First-principles data

| Crystal | Space group | System | Theory | Result |
|---|---|---|---|---|
| Mn6Mo2W | Fmmm, no. 69 | - | GGA-PBEsol | formation energy 0.1 eV/atom |
| γ′-tetracobalt nitride | - | +2% axial strain in the [111] direction | r²SCAN | calculated band gap 0.0 eV |